Simulation summary

Li2 Mg1 O4 Si1 in P2$_{1}$/c was studied in r2SCAN, where its magnetic moment per atom equals 0.00 Bohr magnetons per atom.